{"formula": "RhCu2", "sg": "P-3m1, No. 164", "xc": "GGA-PBEsol", "near-Fermi-level density of states (DOS, window half-width ≈ 0.2 eV) [states/eV per atom]": 0.793, "mean magnitude of the group velocity on the Fermi surface [10⁵ m/s]": 3.922, "direction-averaged Drude plasma frequency [eV]": 6.647, "ωp (basal plane) [eV]": 6.856, "ωp ∥ c [eV]": 6.207, "product of resistivity and electron mean free path, averaged over directions [10⁻¹⁶ Ω m²]": 7.115}
{"formula": "MnFeGe2", "sg": "P2_1, No. 4", "case": "+1.6% uniaxial strain along [100], other dimensions held", "xc": "DFT-LDA", "near-Fermi-level density of states (DOS, window half-width ≈ 0.2 eV) [states/eV per atom]": 0.850, "electron spin polarization in an energy window around EF [%]": -52.59, "maximum site-projected spin moment [μ_B]": 1.891}
{"formula": "HgPbSSe", "sg": "P3m1, No. 156", "xc": "GGA-PBE", "remark": "doubtful: the gap is so narrow that the bands may be inverted", "orientationally averaged effective hole mass (harmonic average) [m_0]": 0.744}
{"formula": "SnSi4C5", "sg": "P3m1, No. 156", "xc": "GFN1-xTB (tight binding)", "electron effective mass m* [m_0]": 0.67}